Calculations on the band of the bend of GeH bonded to Ge and two Si (2 modes per cell) at the reacting site after the step NH3(g) → NH2* + H* (at the two atoms of one dimer (bare Ge and bare Ge)) on otherwise H-covered Si(001)-2×1 (2.4 nm² cell) with rev-vdW-DF2 (remark: the product may have lower forms) yield a mean harmonic wavenumber weighted by IR intensity of 533 cm-1.
Calculations on the gas-phase reaction CoCp(CO)2 + NH3 → Co(NH2)(CO)2 + CpH with r²SCAN-D4//ωB97M-V (remark: not checked against measurements; the saddle lies below the separated products; the products need a change of spin; the barrier from the reactants' complex may be much higher) yield a Δ‡H (one step, 298 K, from separated reactants) of 171.6 kJ/mol.
Calculations on a Rh substitutional on Ga (RhGa) in ZnGaInO4 [P2/m, monoclinic] (no cation disorder, net spin moment per supercell 1 μB in charge state +1 and 2 μB in charge state 0) with DD-r²SCAN yield a (0/+1) level relative to the valence band maximum of 1.87 eV and a (0/+1) level's depth below the conduction band minimum of 2.21 eV.
Calculations on the gas-phase reaction CF3C(O)CCOH → OHCCCO + CF3 with r²SCAN-D4//PBE0-D3(BJ) (remark: not checked against measurements) yield a reaction enthalpy at 298 K of 249.8 kJ/mol.
With ωB97X-D3(BJ), we obtain for gaseous RhOF2 (name: difluorooxorhodium) a d(Rh–O) of 1.613 Å, a center-to-ligand Rh-F separation of 1.843 Å, an angle subtended at Rh by two F atoms of 107 deg, a smallest ∠(F–Rh–O) of 126 deg and a largest ∠F–Rh–O of 127 deg.
Calculations on the gas-phase dissociation TiOF → TiF + O with CCSD(T)//ωB97X-D3(BJ) (remark: not checked against measurements; some of this molecule's thresholds have a large triples correction) yield a bond cleavage energy at 0 K of 7.03 eV.
Calculations on Si_2O≡Si dangling bond near the Si(001)/Al2O3 interface (0.6 Å into the Si from interface 2, the lower (001) face of Si against Al2O3, total charge 0, reaction: Si-H → bare Si + H in a nearby bond) with r²SCAN (remark: one path at one site in one model; the same calculation in HSE06 missed its lab check) yield a forward activation energy of 2.64 eV, a backward barrier of 0.61 eV and a ΔE_rxn of 2.03 eV.
Calculations on Ti-doped polar orthorhombic HfO2 (Pca2₁) with Ti on 6.25% of cation sites ((111) thin film, in-plane biaxial strain +1%, one Hf30Ti2O64 quasirandom supercell, homogeneous ferroelectric switching along the Pbcm path in which O²⁻ penetrates the cation planes) with HSE06 on r²SCAN+rVV10 geometries (remark: not checked against measurements) yield an energy barrier to polarisation reversal, ΔE_b of 192.5 meV per formula unit.
With r²SCAN, we obtain for an In atom (neighbours O at 2.04, 2.08, 2.10, 2.18 and 2.19 Å; nearest metal Ga at 2.99 Å; 4.67 Å from the defect) at an O vacancy holding one H (charge 0; as H on metal; the missing O was bonded to 1 In and 2 Ga; nearest metals Ga at 1.8 Å, Ga at 2.0 Å, In at 2.1 Å, Ga at 3.6 Å and Ga at 3.6 Å) in amorphous In-Ga oxide (In:Ga = 1:5) (remark: a learned potential made the glass; it may ionize in a larger cell; this form is never the stable one in HSE06) a local s spin magnetization inside the PAW sphere of 0.007 electrons, a spin-up minus spin-down p occupancy of the atom's PAW sphere of 0.000 electrons and a d-projected spin population within the atomic PAW sphere of 0.000 electrons.
Calculations on gaseous SeCl(NMe2) (name: chloro(dimethylamido)selenium) with PBE0-D3(BJ)//ωB97X-D3(BJ) (remark: not checked against measurements) yield a VIE of 8.62 eV, an adiabatic ionization potential of 8.01 eV, an adiabatic electron affinity for forming the anion as weakly bound fragments of 1.61 eV and a vertical photodetachment energy of the anion (loosely associated fragments) of 3.76 eV.
With transition-state theory on rev-vdW-DF2//r²SCAN+rVV10, we obtain for the reaction [C5H9O2]* + Hf(NMe2)4 → NMe2* + [C5H9O2]Hf(NMe2)3* (Hf(NMe2)4 = tetrakis(dimethylamido)hafnium) at a full inhibitor layer of pivalic acid (bound by tBuCOOH + OH* → C5H9O2* + H2O; 3.3 per nm²) on amorphous HfO2 with 6.7 OH per nm² (1.19 nm² cell, gas at 10 Pa) (remark: not checked against measurements; a higher saddle may lie on the way; an unconfirmed saddle; one patch of a glass that a learned potential made; with estimated vibrations) an Arrhenius activation energy at 250 °C, relative to the adsorbed state of 2.21 eV, a log10(k/s⁻¹) from the adsorbed state at 250 °C of -13.8 and a log10 of the site-normalised forward rate (s⁻¹) at 250 °C, reverse step neglected of -24.7.
With HSE, we obtain for interstitial B diffusion in ordered Hf0.5Zr0.5O2 [Pc, monoclinic] (an ordered alloy, path: the lowest for long-range travel along one line, charge +3) (remark: not checked against measurements) an E_m of 0.75 eV.
With scalar-relativistic MP2, we obtain for an isolated Al⁰–Cu⁰ atom pair (lowest-energy electronic solution found, head-on encounter, energy as E_CM) (remark: not checked against measurements) a distance of closest approach r_0 at E = 1 eV of 1.657 Å, a distance of closest approach r_0 at E = 3 eV of 1.559 Å, a distance of closest approach r_0 at E = 10 eV of 1.364 Å, a distance of closest approach r_0 at E = 30 eV of 1.126 Å, a distance of closest approach r_0 at E = 100 eV of 0.879 Å and a distance of closest approach r_0 at E = 300 eV of 0.671 Å.
With harmonic transition-state theory on optB88-vdW//rev-vdW-DF2, we obtain for the surface reaction Al(C2H5)2_ads → Al(C2H5)_ads + C2H5_ads at the Al/Co-terminated (110) surface of CoAl (remark: the same calculation in rev-vdW-DF2 missed its lab check on barriers) a log10 k_f(200 °C) in s⁻¹ of 12.3, a log10 k_f(300 °C) in s⁻¹ of 12.3, a log10 k_f(400 °C) in s⁻¹ of 12.4 and a log10 of the reverse rate coefficient in s⁻¹ per surface site at 300 °C, for unit coverages of the reacting species of 8.6.
Calculations on a C atom (in C4H11NSi; bonded to 3 H and N; C-N 1.51 Å) of reacted SiMe3(NMe2) (split into C4H11NSi (on N and Si), H (on N) and CH3 (on Si)) on bare β-Si3N4(0001) (coverage 0.67 per nm²) with HSE06 ΔSCF on r²SCAN+rVV10 geometries (remark: its lab check passed, but had no case like this; the surface is metastable, as it has a lower form; other products may be lower) yield a C 1s core ionization energy (relative to the vacuum level of the surface with no adsorbate, calibrated using one experimental peak) of 291.85 eV.
With GGA-PBEsol, we obtain for the non-close-packed step running along [11-2] on the (111) surface of Cu [Fm-3m, cubic] (Cu atom coordinated by 8 atoms within 3.03 Å, non-reconstructed (354) vicinal with single-height steps separating terraces of width 10.1 Å) an outward displacement from the bulk position normal to the vicinal surface of -0.08 Å, an average bond length change relative to bulk of -1.2 % and a centre of gravity of the occupied d states referenced to the Fermi energy of -2.51 eV.
Calculations on CH2CCHCCH(ads) on IrAl(110) with Al/Ir termination with r²SCAN+rVV10//rev-vdW-DF2 (remark: the same calculation in rev-vdW-DF2 missed its lab check) yield a binding energy to the surface (negative if bound) of -4.08 eV and an E_form using CH4 gas and H2 gas as references of 6.25 eV.
Calculations on an isolated P⁰–Ba⁰ atom pair (lowest-energy state found, with respect to the isolated atoms) with scalar-relativistic LDA (remark: not checked against measurements) yield a two-body interaction energy at 2 Å separation of -0.214 eV, a two-body interaction energy at 2.2 Å separation of -2.054 eV and a two-body interaction energy at 2.4 Å separation of -2.704 eV.
With r²SCAN+rVV10, we obtain for dicobalt hexacarbonyl tert-butylacetylene adsorbed on TiN(111), with a full layer of O in the places of the next N (coverage 0.68 per nm², intact) (remark: not checked against measurements; an idealized termination) a ΔE_ads (negative means binding) of -0.82 eV.
With ωB97M-V//PBE0-D3(BJ), we obtain for the gas-phase reaction BiCl3 + HF → BiFCl2 + HCl (remark: not checked against measurements) a reaction enthalpy at 298 K of 27.6 kJ/mol, a G(products) − G(reactants) at 298 K and 1 bar of 24 kJ/mol, a G(products) − G(reactants) at 500 K and 1 bar of 21 kJ/mol and a G(products) − G(reactants) at 700 K and 1 bar of 18 kJ/mol.
Calculations on gaseous Pd(O2CH) (name: (formato)palladium) with ωB97M-V//ωB97X-D3(BJ) (remark: not checked against measurements; lacks the spin-orbit correction) yield a vertical electron affinity (VEA) of 0.96 eV.
With RPBE ΔSCF on r²SCAN+rVV10 geometries, we obtain for a surface Al atom (bonded to 6 Ru and 3 Al, and to O of the adsorbate; 0.1 Å above the adsorbate-free surface's top heavy atom) beside intact adsorbed COS on bare RuAl(110) (coverage 1.00 per nm²) (remark: its lab check passed, but had no case like this; its calibration, in a metal, may not carry over; at best metastable, as a reacted form is lower) an Al 2p3/2 core-electron binding energy (CEBE) from E_F on a scale anchored to one measured line of 72.47 eV.
With ωB97M-V//r²SCAN+rVV10, we obtain for InMe3 adsorbed on chlorinated rutile TiO2(110), with 2.6 terminal Cl and 2.6 bridging Cl per nm² (undissociated, 0.87 molecules/nm²) (remark: not checked against measurements; partly dissociated, with a bond stretched by over 18%; depends on the slab's thickness; at best metastable, as a reacted form is lower in r2SCAN+rVV10) a ΔE_ads (negative means binding) of -1.43 eV.
With HSE06 (partly with r²SCAN force constants) + T-matrix and Boltzmann transport, we obtain for a C interstitial defect (C(i)) in Ge-I (net charge +1, 1 unpaired e⁻, 1E20 defects/cc, free-carrier scattering omitted) (remark: the same calculation in r2SCAN missed its lab check on dopants that give free carriers; leaves out scattering by the defect's spin or reorientation; rough, as its electronic state depends on the k-points) a κ_lat at room temperature with defect-induced IFC changes alone (defect mass set to zero) of 37.9 W m-1 K-1.